{"formula": "rhombohedral BaTlSCl", "sg": "R3m, No. 160", "xc": "rVV10", "atomic volume [Å³ per atom]": 33.8}